Compound & Symmetry & System & Theory & Remark & Result \\
\hline
baddeleyite-type hafnia & - & W in an interstitial position, charge +2, atom: Hf with 7 O at 2.04 to 2.31 Å and 1 W at 2.55 Å, 2.5 Å from the defect & PBEsol ΔSCF on r2SCAN geometries & such values missed their lab check, which had only other elements; the frozen core may make Hf's shifts 10 to 20% too large; less sure, as charge may have moved towards the hole & Hf 4f core-level shift relative to the perfect crystal -0.64 eV \\
cubic iridium & Fm$\bar{3}$m & randomly distributed C interstitials, concentration of 5.8 per 100 host sites, no thermal vibrations, isotropic average & PBEsol + Kubo-Greenwood & not checked against measurements; spin-orbit coupling, which is left out, would probably raise it & ρ$_{res}$ 11.9 micro-ohm cm; ρ$_{res}$/c (c = defect concentration) 2.1 μΩ cm per % of sites \\
amorphous mixed oxide of indium, gallium and zinc in the atomic proportions 3:1:2 & - & Zn atom (bonded to 4 O at 1.93 to 2.07 Å), defect-free, melt-quenched sample 3 & LAK on r2SCAN geometries & such values missed their lab check; a learned potential made the glass & ⁶⁷Zn quadrupole coupling constant (C_Q) -21.4 MHz \\
amorphous In-Ga-Zn oxide (In:Ga:Zn = 1:3:6) & - & O atom (bonded to 1 In, 1 Ga and 1 Zn at 1.86 to 2.15 Å), defect-free, quenched sample 1 & r2SCAN with semicore states & such values missed their lab check; a learned potential made the glass & ¹⁷O quadrupole coupling C_Q (eQV_zz/h) 4.05 MHz \\
Ga-Ta co-doped m-Hf$_{0.5}$Zr$_{0.5}$O$_{2}$ (P21/c), 3.12 cat% Ga and 3.12 cat% Ta & - & zero external stress, random alloy modelled by one Hf$_{15}$Zr$_{15}$GaTaO$_{64}$ SQS & DFT-r2SCAN & not checked against measurements & energy relative to the polar orthorhombic Pca2_1 phase -54.9 meV per formula unit \\
gas-phase reaction SiMe3(hfac) → SiMe3 + hfac & - & hfac: hexafluoroacetylacetonato & a collision-limit estimate on ωB97M(2)//PBE0-D3(BJ) & not checked against measurements & upper bound on log10(k∞/s⁻¹) at 200 °C -29.7; upper bound on log10(k∞/s⁻¹) at 300 °C -20.9; upper bound on log10(k∞/s⁻¹) at 400 °C -14.8 \\
hexagonal tantalum disilicide & P6$_{2}$22 & - & RPBE & not checked against measurements & E$_{f}$(Schottky) per formula unit, defects at infinite separation 5.32 eV; energy to form two complementary antisites, unbound and far apart 6.14 eV; Ta Frenkel defect formation energy per pair, non-interacting limit 8.38 eV; Si Frenkel defect formation energy per pair, non-interacting limit 5.80 eV \\
Mo_4/SiO$_{2}$(101) (α-cristobalite, 4.9 Si-H nm⁻²) & - & lowest-lying isomer found, unreacted with the support & rev-vdW-DF2 & the same calculation in r2SCAN+rVV10 missed its lab check; rests on an intact structure that is metastable against reacting with the surface; the heaped form may be barely stable, or a saddle & island binding energy per atom with respect to well-separated adatoms (> 0 if bound) 3.03 eV; energy per atom above the bulk-metal reference 3.51 eV; per-atom atomization energy of the supported cluster, to free atoms and the bare surface 3.25 eV; E$_{frag}$ (2 + 2 atoms, fragments adsorbed) 3.42 eV \\